Simulation summary

formula  space group  system  theory  remark  result  expt.
MgSnZnSe3  P3m1  -  hybrid DFT (HSE06)  doubtful: it includes the strain energy of another functional's geometry  formation energy -0.74 eV/atom  -
Mo8Nb  I4/mmm  +0.5% biaxial strain in the (001) plane  DFT (PBEsol)  -  volume 15.6 Å³/atom  -
CdSeO4  Cmcm  -  GW (G0W0 from r²SCAN)  -  computed band gap 4.57 eV  -
GeSi7  R-3m  +2.4% biaxial strain in the (0001) plane  DFT (LDA)  -  density of states within about 0.2 eV of the Fermi level 0.457 states/eV per atom; energy relative to the unstrained cell 12.42 meV/atom; mean in-plane stress, positive in tension 3.635 GPa  -
C12H12S4  P21/c  at 3 GPa  rVV10  -  lowest optical phonon at the zone centre (negative if imaginary) 26.63 cm⁻¹  -
CdSr2O3  I4/mmm  -  hybrid DFT (HSE06)  -  volume 15.9 Å³/atom  -
AlCr2TiC2  P63/mmc  at 20 GPa  hybrid DFT (HSE06)  -  computed band gap 0.00 eV  -
NiVGe  P4/nmm  -  DFT (PBEsol)  -  formation energy -0.34 eV/atom  -
Zn2Mg2S3Te  R3m  on the lattice of Mg2Cd2S3Te  revM11  -  computed smallest direct gap 6.254 eV  -
HgCd5Se4Te2  P3m1  -  PET-OMat-S+D3(BJ) (machine-learned potential)  -  shear modulus (Hill average) 12.99 GPa; Young's modulus (Hill average) 35.57 GPa; elastic constant C11 62.92 GPa; elastic constant C12 38.66 GPa; elastic constant C13 32.75 GPa; elastic constant C33 73.01 GPa  -
BiPbAsSe5  P-1  -  DFT (PBEsol)  -  elastic Debye temperature 160.4 K  -
In4GaP4As  I-4m2  -  mBEEF  -  volume 25.2 Å³/atom  -
CuTa  Pm-3m  -  DFT (r2SCAN)  -  density of states within about 0.2 eV of the Fermi level 0.361 states/eV per atom  -
TaW7  Cmmm  -  DFT (PBEsol)  -  density of states within about 0.2 eV of the Fermi level 0.399 states/eV per atom; shear modulus (Hill average) 150.0 GPa; Young's modulus (Hill average) 387.6 GPa; energy relative to the Immm structure -0.42 meV/atom; Poisson's ratio (Hill average) 0.292; longitudinal speed of sound in a polycrystal 5.155 km/s  -
BiGaO2S  P4mm  -  MACE-MPA-0 (machine-learned potential)  -  volume 16.3 Å³/atom  -
Zn4RuLa  F-43m  -  DFT (r2SCAN)  -  formation energy -0.19 eV/atom  -
Cd5NiTi2  I4/mmm  -  MACE-MPA-0 (machine-learned potential)  -  bulk modulus 83 GPa  -
Ga3BN2As2  Pm  -  MACE-MPA-0 (machine-learned potential)  -  volume 15.0 Å³/atom  -
Sr3Al3Ge2TaO14  P321  -  SevenNet-0+D3(BJ) (machine-learned potential)  -  bulk modulus 96 GPa  -
FeGaSi2  Cmcm  -  DFT (PBEsol)  -  formation energy -0.32 eV/atom  -
Al3InPSb3  R3m  -  DFT (PBEsol)  doubtful: the gap is so narrow that the bands may be inverted  hole mass (harmonic mean over directions) 0.138 m_e  -
CdMg3S2Te2  R3m  -  SevenNet-0 (machine-learned potential)  -  shear modulus (Hill average) 14.46 GPa; Young's modulus (Hill average) 38.73 GPa; elastic constant C11 65.78 GPa; elastic constant C12 31.76 GPa; elastic constant C13 26.04 GPa; elastic constant C33 62.37 GPa  -
Pd7Au3  C2/m  -  DFT (r2SCAN)  -  elastic Debye temperature 228.9 K  -
Ni2AgCuIn2  P-6m2  -  hybrid DFT (HSE06)  -  volume 15.5 Å³/atom  -
Mo4Al2Nb3  P-3m1  -  hybrid DFT (HSE06)  -  volume 16.2 Å³/atom  -
CdGe2O5  P-1  -  DFT (r2SCAN)  -  formation energy -1.73 eV/atom  -
FeSi-type CrGe  -  -  DFT (PBEsol)  -  lattice constant a 4.700 Å; density 7.971 g/cm³; mean distance to the nearest neighbour 2.379 Å  a = 4.78 Å (FeSi type)
Au9CuAg2  C2/m  +1.5% biaxial strain in the (100) plane  SevenNet-0 (machine-learned potential)  -  energy relative to the unstrained cell 1.727 meV/atom; mean in-plane stress, positive in tension 1.078 GPa  -
Pb2Hg3S2Te3  Cm  -  MACE-MPA-0 (machine-learned potential)  -  formation energy -0.21 eV/atom  -
SnLa2I2  R-3m  -  PET-OMat-S+D3(BJ) (machine-learned potential)  -  volume 38.8 Å³/atom  -
PdIn2F5  P4/mmm  -  DFT (r2SCAN)  -  formation energy -1.63 eV/atom  -
Cd2STe  R3m  R3m order with 12% unlike pairs  hybrid DFT (HSE06)  -  volume 30.2 Å³/atom  -